First-principles data

At the DFT (LDA) level, AlCo2Si (space group Fm-3m) (no spin) shows a calculated band gap of 0.00 eV.

At the HISS level, Co3FeNi4 (space group Cm) shows a density of states within about 0.2 eV of the Fermi level of 0.251 states/eV per atom, a spin polarisation near the Fermi level of -25.73 % and a largest spin moment on one atom of 3.279 μB.

At the PET-MAD-S 1.6 (machine-learned potential) level, Hf3Sn (space group Cmcm) shows a shear modulus (Hill average) of 35.58 GPa, a Young's modulus (Hill average) of 96.23 GPa, a Poisson's ratio (Hill average) of 0.352, a longitudinal speed of sound in a polycrystal of 3.512 km/s, a transverse speed of sound in a polycrystal of 1.678 km/s and an elastic Debye temperature of 202.1 K.

At the HSE12s level, Nb3Mo5 (space group P4/mmm) shows a bulk modulus of 254 GPa.

According to DFT-PBEsol, Zn6MnO8 (space group Fm-3m) has a density of 6.275 g/cm³, a mean distance to the nearest neighbour of 2.020 Å, a lattice constant a of 8.476 Å and a mean distance from the Zn site to its 6 nearest neighbours of 2.126 Å.

According to DFT-HSE06, Fe5Ni4Si3 (space group Imm2) (Imm2 order with 83% unlike pairs) has a density of states within about 0.4 eV of the Fermi level of 0.284 states/eV per atom, a spin polarisation near the Fermi level of -9.66 % and a largest spin moment on one atom of 2.726 μB.

At the vdW-DF2 level, Ag12In3Sn (space group P4/mmm) (remark: doubtful: it includes the strain energy of another functional's geometry) shows an energy of formation of 0.16 eV/atom.

According to DFT-PBEsol, Bi4SSc5 (space group I4/mmm) has a volume of 24.4 Å³/atom.

At the r2SCAN+rVV10 level, Pb4Bi4Se5Te5 (space group Pm) (+2.4% biaxial strain in the (001) plane) shows a longest distance from Bi to its first shell of neighbours of 3.312 Å and a strain normal to the (001) plane of -2.776 %.

At the DFT-HSE06 level, ordered Pb3Zn2SeTe0.5S3.5 (space group Pm) shows a calculated band gap of 1.36 eV.

At the DFT-PBEsol level, GeMg2S4 (space group Fd-3m) shows a bulk modulus of 76 GPa.

According to mBEEF, YbCo2Ga2 (space group I4/mmm) (-3% biaxial strain in the (001) plane) has a density of states within about 0.2 eV of the Fermi level of 0.624 states/eV per atom, an energy relative to the unstrained cell of 12.68 meV/atom and a mean in-plane stress, positive in tension of -1.404 GPa.